wurtzite ZnSe [P63mc], kelvin: 1200 by lattice Monte Carlo → solid-solution limit of the Mg end member in the host 69.6 %, x_host in the coexisting rock-salt (B1) phase 0.0 %, excess free energy of solution per formula unit of solute at infinite dilution 136 meV